We ran r2SCAN+D4 on AlAs (under biaxial strain of +1% in the (111) plane) and found that its static εr is 10. Measurements on unstrained AlAs (F-43m) find a static permittivity of 10.06 (300 K). When AgZnAsO4 in I-4 (+1.5% (001) biaxial strain, out-of-plane dimension fixed) is calculated with DFT (r2SCAN), the static εr is 8. We ran DFT-LDA on CaO3 in Aea2 (+1.5% biaxial strain in the (001) plane) and found that its static εr is 11. We ran DFT (PBEsol) on TiRuTe in F-43m (on the lattice of TiFeTe) and found that its static εr is 26. When NaBi2TaO6 in R3 (+3% (10-10) biaxial strain, out-of-plane dimension fixed) is calculated with DFT (r2SCAN), the static εr is 28. When K3Zn2F7 in I4/mmm (+2.4% biaxial strain in the (100) plane) is calculated with DFT (PBEsol), the static εr is 10. When NaSrAlH6 in F-43m (+4.5% shear strain between [001] and [110]) is calculated with DFT (PBEsol), the static εr is 12. We ran DFT (PBEsol) on CaBiO2Cl in P2_1/m and found that its static εr is 14. When Cu2ZnCdV2O8 in C2/m (+1.5% biaxial strain in the (001) plane) is calculated with DFT (PBEsol), the static εr is 18. When MgInGaTe2S2 in P1 is calculated with DFT (r2SCAN), the static εr is 10. When GaAlB2As4 in Cm is calculated with DFT (PBEsol) (remark: doubtful), the static εr is 13. We ran DFT (r2SCAN) on BaBi2ZrO6 in R-3 and found that its static εr is 57. When BiInO2S in P4mm (keeping the BiGaO2S lattice) is calculated with DFT (r2SCAN), the static εr is 24. We ran DFT (r2SCAN) on brownmillerite Sr2In2O5 (+0.8% axial strain in the [100] direction) and found that its static εr is 13. We ran DFT (r2SCAN) on Li2MgHgF6 in R3 (+3% uniaxial strain along [0001], other dimensions held) and found that its static εr is 9. We ran DFT (PBEsol) on BeCdSe2 in Pmn21 and found that its static εr is 10. When Mg2YNbO6 in R3 is calculated with DFT (r2SCAN), the static εr is 17. When LiHg2AlSe4 in I-4 (under biaxial strain of +1% in the (110) plane) is calculated with DFT (PBEsol) (remark: doubtful), the static εr is 14. We ran DFT (r2SCAN) on SrZn2F6 in P-31m (-1% axial strain in the [1-100] direction) and found that its static εr is 7. When Lu3CuO6 in P-1 is calculated with r2SCAN+D4 (remark: doubtful), the static εr is 16. We ran DFT (PBEsol) on LiYS2 in I41/amd (+1.6% biaxial strain in the (001) plane, other dimensions held) and found that its static εr is 22. We ran DFT (r2SCAN) on BeZnSi2SbP3 in P1 (remark: doubtful) and found that its static εr is 12. We ran DFT (r2SCAN) on BaCdMgTe3 in Cmcm and found that its static εr is 22. When Sc2YGaN4 in R3m is calculated with DFT (PBEsol), the static εr is 53.